Computed values

Ca5Si2As2 (space group Cmce); r²SCAN+rVV10; field gradient Vzz (Si): -1.28 ×10²¹ V/m²; field gradient's asymmetry (Si): 0.29; field gradient Vzz (As): 1.66 ×10²¹ V/m²; field gradient's asymmetry (As): 0.44; quadrupole coupling size (As): 12.5 MHz; highest NQR line (As): 6.46 MHz